| formula | symmetry | system | theory | remark | result |
|---|---|---|---|---|---|
| LiAlSiSe4 | I-4, #82 | - | HSE12 | doubtful | CBM effective mass 0.44 m_0 |
| LiCdAlTe3 | Cm | - | DFT (r2SCAN) | - | average distance from the Li site to its 4 nearest neighbors 2.746 Å |
| Be2Zn | Fd-3m, #227 | - | N12 | - | average volume per atom 9.9 Å³/atom |
| ScRuCo2C | P4/mmm, #123 | biaxially strained by +2% in the (001) plane | optB88-vdW | - | theoretical energy band gap 0.00 eV |
| CoAu3 | R-3m | - | AM05+SOC | - | magnetization M 0.46 μB/atom |
| CuAg2Al | I4/mmm, #139 | - | DFT (r2SCAN) | - | mass per unit volume 8.404 g/cm^3; average distance from each atom to its closest neighbor 2.766 Å; cell parameter a 3.956 Å; lattice parameter c 7.734 Å; average distance from the Al site to its 12 nearest neighbors 2.776 Å |
| Ca2AuCu3 | Cm, #8 | in the unit cell of Ca2AuZn3 | DFT-PBEsol | - | room-temperature resistivity 10.8 uOhm cm |
| CsRb3TeHI | Imm2, #44 | - | DFT-PBEsol | - | lowest zone-center optical phonon frequency (negative if imaginary) 30.88 cm-1; average high-frequency dielectric constant 3.574; directionally averaged long-wavelength refractive index 1.891 |
| Ca2Zn2In | Immm, #71 | - | DFT (r2SCAN) | - | theoretical energy band gap 0.00 eV |
| LiCu2BiS4 | I-42m, #121 | biaxially strained by -0.75% in the (001) plane | hybrid DFT (HSE06) | - | energy difference ΔE with respect to the unstrained lattice 0.432 meV/atom; mean in-plane stress (negative in compression) -0.427 GPa |
| Ca3YPt4Cd2 | C2, #5 | - | r2SCAN+SOC | doubtful: it includes the strain energy of another functional's geometry | mixing energy relative to Ca2Pt2Cd and Y2Pt2Cd in the Immm structure -1.883 meV/atom |
| La2MnO4 | I4/mmm, #139 | - | r2SCAN+rVV10 | not the ground state | average volume per atom 14.7 Å³/atom |